Simulation summary

Crystal & Symmetry & Case & Method & Remark & Result & observed \\
\hline
PtNi3Ge4 & Pmc21 & - & DFT (LDA) & - & ΔE$_{f}$ -0.4 eV per atom & - \\
WS$_{2}$ & Fd$\bar{3}$m, #227 & - & DFT (r2SCAN) & - & N(E) within ~0.4 eV of E$_{F}$ 0.498 states/eV per atom; arithmetic mean of the Voigt and Reuss shear moduli 54.68 GPa; polycrystalline Young's modulus (Hill) 134.9 GPa; stiffness matrix element C11 150.9 GPa; stiffness matrix element C12 50.95 GPa; stiffness matrix element C44 58.05 GPa & WS2 (P63/mmc): Young's modulus 302.4 GPa (monolayer) \\
SnMgTiTe4 & R3m & - & rVV10 & - & N(E) within ~0.2 eV of E$_{F}$ 0.498 states/eV per atom; spin polarization P close to the Fermi level 55.33 %; highest spin moment of any atom 0.366 Bohr magnetons & - \\
Mn3Co2Ni & P-3m1 & - & DFT (r2SCAN) & doubtful: it includes the strain energy of another functional's geometry & ΔE$_{f}$ -0.2 eV per atom & - \\
Hf$_{2}$TiMoN$_{4}$ & P4mm, #99 & - & DFT (r2SCAN) & - & cell length a 3.125 Å; lattice parameter c 8.856 Å; mass per unit volume 10.69 g cm⁻³; average nearest-neighbor distance ⟨d$_{NN}$⟩ 2.115 Å; minimum first-shell coordination distance d$_{min}$ of Hf 2.115 Å; d$_{max}$ from Hf to its first coordination shell 2.368 Å & - \\
CsPbBr2I & P4/mmm & +0.8% biaxial strain in the (100) plane & DFT-PBEsol & without LO-TO splitting & highest phonon wavenumber at q = 0 (without LO–TO splitting) 88 cm^-1 & - \\
AlBNP & P$\bar{6}$m2, #187 & - & r2SCAN+D3(BJ) & - & average volume per atom 15 Å3/atom & - \\
FeCoNi & P3m1, #156 & +3% uniaxial strain parallel to [0001] & DFT-PBEsol & - & N(E) within ~0.2 eV of E$_{F}$ 1.200 states/eV per atom; Fermi-surface average of v$_{F}$ 2.586 10⁵ m/s; spin polarization P close to the Fermi level -61.56 %; highest spin moment of any atom 2.370 Bohr magnetons; strain energy per atom 9.350 meV/atom; axial stress under uniaxial loading (tensile positive) 9.810 GPa & - \\